DFT-HSE06 run on Cs2NaTa3O9 [P-3m1, trigonal] finished: density = 8.148 g/cm³, mean nearest-neighbour (NN) spacing = 2.185 Å, cell parameter a = 5.733 Å, unit-cell parameter c = 6.986 Å, mean Cs-site bond distance (CN = 12) = 2.877 Å
DFT-r2SCAN run on Mn2Al2Ge [P-3m1, trigonal] finished: density = 5.165 g/cm³, mean nearest-neighbour (NN) spacing = 2.509 Å, cell parameter a = 4.136 Å, unit-cell parameter c = 5.132 Å, mean Mn-site bond distance (CN = 11) = 2.620 Å
DFT-HSE06 run on pearl ash [P63/mcm, hexagonal] finished: density = 2.503 g/cm³, mean nearest-neighbour (NN) spacing = 1.788 Å, cell parameter a = 5.529 Å, unit-cell parameter c = 6.925 Å, mean K-site bond distance (CN = 6) = 2.777 Å [observed: K2CO3 (monoclinic, P21/c): density 2.428 g/cm³]
r²SCAN+rVV10 run on B3P2N [Cmcm, orthorhombic] finished: density = 2.208 g/cm³, mean nearest-neighbour (NN) spacing = 1.590 Å, cell parameter a = 8.937 Å, lattice constant b = 5.151 Å, unit-cell parameter c = 7.083 Å, mean interatomic distance between nitrogen and its 3 nearest neighbouring atoms = 1.455 Å
DFT-r2SCAN run on CdAlSbTe [R3m, rhombohedral] finished: density = 5.037 g/cm³, mean nearest-neighbour (NN) spacing = 2.700 Å, cell parameter a = 4.466 Å, unit-cell parameter c = 22.27 Å, mean Sb-site bond distance (CN = 4) = 2.723 Å
DFT-r2SCAN run on Lu2Rh2Sb [Immm, orthorhombic] finished: density = 11.18 g/cm³, mean nearest-neighbour (NN) spacing = 2.730 Å, cell parameter a = 4.367 Å, lattice constant b = 5.722 Å, unit-cell parameter c = 8.052 Å, mean Lu-site bond distance (CN = 15) = 3.257 Å
DFT-HSE06 run on MgCd3SeTe2S [Pm, monoclinic] finished: density = 4.940 g/cm³, mean nearest-neighbour (NN) spacing = 2.622 Å, cell parameter a = 7.644 Å, lattice constant b = 4.429 Å, unit-cell parameter c = 7.653 Å, conventional unit cell angle β = 109.3 deg
DFT-r2SCAN run on Ge5S3Se2 [C2/m] finished: density = 4.952 g/cm³, mean nearest-neighbour (NN) spacing = 2.664 Å, cell parameter a = 12.84 Å, lattice constant b = 3.879 Å, unit-cell parameter c = 9.540 Å, conventional unit cell angle β = 119.4 deg
DFT-r2SCAN run on ScIn3 [I4/mmm] finished: density = 7.041 g/cm³, mean nearest-neighbour (NN) spacing = 3.065 Å, cell parameter a = 4.335 Å, unit-cell parameter c = 9.774 Å, mean Sc-site bond distance (CN = 12) = 3.199 Å
DFT-r2SCAN run on CoPt7Ge2 [Cm, monoclinic] finished: density = 16.44 g/cm³, mean nearest-neighbour (NN) spacing = 2.502 Å, cell parameter a = 7.907 Å, lattice constant b = 7.770 Å, unit-cell parameter c = 5.524 Å, conventional unit cell angle β = 110.9 deg
DFT-r2SCAN run on zinc tungstate [I41/a, tetragonal] finished: density = 7.770 g/cm³, mean nearest-neighbour (NN) spacing = 1.840 Å, cell parameter a = 4.814 Å, mean Zn-site bond distance (CN = 8) = 2.306 Å [observed: ZnWO4 (wolframite, P2/c): density 7.872 g/cm³ (298 K, X-ray diffraction)]
DFT-r2SCAN run on ScPtP [P-6m2, hexagonal] finished: density = 8.849 g/cm³, mean nearest-neighbour (NN) spacing = 2.530 Å, cell parameter a = 4.020 Å, unit-cell parameter c = 3.634 Å, mean Sc-site bond distance (CN = 12) = 2.948 Å
DFT-r2SCAN run on FrRb2I2Br [Cm, monoclinic] finished: density = 3.947 g/cm³, mean nearest-neighbour (NN) spacing = 3.632 Å, cell parameter a = 27.39 Å, lattice constant b = 5.227 Å, unit-cell parameter c = 9.064 Å, conventional unit cell angle β = 109.3 deg
DFT-PBEsol run on NbFe2 [I4/mmm, tetragonal] finished: density = 8.644 g/cm³, mean nearest-neighbour (NN) spacing = 2.546 Å, cell parameter a = 3.033 Å, unit-cell parameter c = 8.544 Å, mean Fe-site bond distance (CN = 12) = 2.692 Å
DFT-PBEsol run on ScHfCuZn [P4mm, tetragonal] finished: density = 8.581 g/cm³, mean nearest-neighbour (NN) spacing = 2.791 Å, cell parameter a = 3.202 Å, unit-cell parameter c = 6.652 Å, mean Cu-site bond distance (CN = 8) = 2.781 Å
DFT-HSE06 run on Mg2HgSeTe2 [Cm] finished: density = 5.086 g/cm³, mean nearest-neighbour (NN) spacing = 2.677 Å, cell parameter a = 14.84 Å, lattice constant b = 4.498 Å, unit-cell parameter c = 6.305 Å, conventional unit cell angle β = 115.1 deg